Q: What does r2SCAN meta-GGA give for a Bi-for-Fe substitution (Bi_Fe) in iron diindium tetraselenide (No. 82) (site fraction 1/5)?
A: The net spin moment of the cell is 15 μB and the largest spin moment on one atom is 3.335 μB.

Task: estimate the optB86b-vdW result for Sc2RuCo (No. 123).
Answer: density of states within about 0.2 eV of the Fermi level 0.625 states/eV per atom

Task: estimate the DFT-LDA result for Ca2Au10AlGa (No. 115) (remark: doubtful: it includes the strain energy of another functional's geometry).
Answer: energy of mixing from CaAu5Ga and CaAu5Al in the I-4m2 structure -0.949 meV/atom

Task: estimate the PET-OMat-S (machine-learned potential) result for VRu4Ge3 (No. 139).
Answer: elastic constant C44 59.39 GPa, Poisson's ratio (Hill average) 0.346, longitudinal speed of sound in a polycrystal 5.547 km/s, transverse speed of sound in a polycrystal 2.692 km/s and elastic Debye temperature 374.8 K

Q: What does optB88-vdW give for the (11-20) surface plane of Ir2Co5 (No. 166) (slab thickness = 6.5 Å)?
A: The density of states within about 0.2 eV of the Fermi level is 1.411 states/eV per atom, the spin polarisation near the Fermi level is -30.75 % and the largest spin moment on one atom is 1.811 μB.

Q: What does rVV10 give for a sheet of HfTeSe4 (P2/m) (2 layers)?
A: The cleavage energy is 0.4 J/m2.

Task: estimate the r2SCAN meta-GGA result for a Pd-for-Cu substitution (Pd_Cu) in AgCu2PS4 (No. 31) (12.5% Pd-doped).
Answer: net spin moment of the cell 1 μB and largest spin moment on one atom 0.433 μB

Task: estimate the DFT (PBEsol) result for BaIrNiSi2 (I-4m2).
Answer: volume 19 Å³/atom